{"formula": "TiNi3Al4", "sg": "I4/mmm", "case": "(100) surface, 9.7 Å film", "xc": "HSE06", "magnetic moment [μB per atom]": 0.28}
{"formula": "Ir₅RhCo₁₀", "sg": "C222, No. 21", "xc": "PBEsol", "magnetic moment [μB per atom]": 0.84}
{"formula": "CoNiAl₆", "sg": "R3m, No. 160", "xc": "r2SCAN", "magnetic moment [μB per atom]": 0.25}
{"formula": "CoPdNi₂", "sg": "I4̄m2, No. 119", "xc": "PBEsol+SOC", "magnetic moment [μB per atom]": 0.84}
{"formula": "MnAl", "sg": "Pm-3m", "xc": "rSCAN", "magnetic moment [μB per atom]": 1.62}
{"formula": "MnSn4Te5", "sg": "I4", "case": "(110) surface, 20.7 Å film", "xc": "r2SCAN", "remark": "not the ground state", "magnetic moment [μB per atom]": 0.50}
{"formula": "Mn3IrRhSe8", "sg": "Cm", "xc": "HSE06", "remark": "not the ground state", "magnetic moment [μB per atom]": 0.85}
{"formula": "CrPdAs", "sg": "Pnma, No. 62", "case": "(010) face, 7.5 Å thick", "xc": "r2SCAN", "magnetic moment [μB per atom]": 1.12}
{"formula": "Ni₆Co₈AlRu", "sg": "I4/mmm, No. 139", "xc": "r2SCAN", "magnetic moment [μB per atom]": 1.21}
{"formula": "BaUTe₄", "sg": "C2/m, No. 12", "xc": "r2SCAN", "magnetic moment [μB per atom]": 0.44}
{"formula": "Tm2Ni2Al", "sg": "Immm", "case": "(010) surface, 5.3 Å film", "xc": "PBEsol", "magnetic moment [μB per atom]": 0.46}
{"formula": "Fe", "sg": "Fm3̄m, No. 225", "case": "(001) face, 6.8 Å thick", "xc": "r2SCAN", "remark": "doubtful", "magnetic moment [μB per atom]": 2.76}
{"formula": "MgLa₂IrO₆", "case": "film with its surfaces parallel to the (010) planes, around 8 angstroms thick, outermost oxygen swapped out for selenium", "xc": "SOGGA", "magnetic moment [μB per atom]": 0.03}
{"formula": "SmNbO₄", "sg": "C2/c, No. 15", "case": "(010) face, 5.5 Å thick", "xc": "r2SCAN", "magnetic moment [μB per atom]": 0.83}
{"formula": "Co₂Pt", "sg": "I4₁/amd, No. 141", "xc": "PBEsol+SOC", "magnetic moment [μB per atom]": 1.26}
{"formula": "MgMnNi₂N", "sg": "P4/mmm, No. 123", "xc": "vdW-DF2", "magnetic moment [μB per atom]": 0.39}
{"formula": "Mn₂SnF₆", "sg": "P3̄1m, No. 162", "case": "(112̄0) face, 5.5 Å thick", "xc": "PBEsol", "magnetic moment [μB per atom]": 1.11}
{"formula": "Pu2Rh2In", "sg": "P4/mbm", "case": "(100) surface, 3.7 Å film", "xc": "r2SCAN", "magnetic moment [μB per atom]": 2.19}
{"formula": "SrMn₂Ge₂", "sg": "Fmmm, No. 69", "xc": "PBEsol", "remark": "doubtful: it relaxed to a cell whose proportions differ from the given one's by over 8%", "magnetic moment [μB per atom]": 0.84}
{"formula": "TaFeTe2", "sg": "P3m1", "xc": "TASK", "magnetic moment [μB per atom]": 0.25}
{"formula": "CrClBr2", "sg": "C2/m", "xc": "LDA", "magnetic moment [μB per atom]": 0.75}
{"formula": "Fe₄Pd₄Ni₅", "sg": "I4/m, No. 87", "case": "(100) face, 9.4 Å thick", "xc": "AM05", "magnetic moment [μB per atom]": 1.30}
{"formula": "Ru5Rh", "case": "(100) film, about 12 Å thick ({10-11} on the underlying hexagonal axes), with Co for the outermost Ru", "xc": "PBEsol", "magnetic moment [μB per atom]": 0.21}
{"formula": "LaTa₂Fe₃", "sg": "P4/mmm, No. 123", "case": "(110) face, 4.3 Å thick", "xc": "HSE06", "magnetic moment [μB per atom]": 0.59}
{"formula": "Ra2LaOsO6", "sg": "Fm-3m", "case": "(110) surface, 12.2 Å film", "xc": "HSE06", "remark": "not the ground state", "magnetic moment [μB per atom]": 0.30}
{"formula": "CePd₂In", "sg": "P6₃/mmc, No. 194", "xc": "mBEEF", "magnetic moment [μB per atom]": 0.26}
{"formula": "Fe₂Pt₂Pd₅", "sg": "C2/m, No. 12", "case": "(001) face, 7.8 Å thick", "xc": "r2SCAN", "magnetic moment [μB per atom]": 1.05}
{"formula": "FeTa₂O₆", "sg": "C2/m, No. 12", "case": "(010) face, 3.8 Å thick", "xc": "HSE06", "magnetic moment [μB per atom]": 0.44}
{"formula": "V₂Mn₃CoSi₂", "sg": "R3m, No. 160", "case": "(112̄0) face, 3.9 Å thick", "xc": "PBEsol", "remark": "doubtful", "magnetic moment [μB per atom]": 0.42}
{"formula": "Rb₂CrCl₄", "sg": "I4/mmm, No. 139", "case": "(100) face, 7.4 Å thick", "xc": "HSE12s", "magnetic moment [μB per atom]": 0.57}
{"formula": "KCrTe₂", "sg": "R3̄m, No. 166", "xc": "HSE06", "magnetic moment [μB per atom]": 0.75}
{"formula": "Mn₂ZrWO₈", "sg": "Cmmm, No. 65", "xc": "HISS", "remark": "not the ground state", "magnetic moment [μB per atom]": 0.67}